compound & theory & Mg-C bond length to the leaving ligand in the reactant [Å] & total Wiberg-Mayer bond order to the leaving ligand & relaxed force constant of the dissociating bond [N/m] & Σq_Bader over the atoms of the leaving ligand, reactant state [e] & electronic dissociation energy to unrelaxed fragments [kJ/mol] \\
\hline
gas-phase reaction Mg(nPr)Cl → MgCl + nPr & PBE0-D3(BJ) & 2.086 & 0.57 & 156 & -0.72 & 273 \\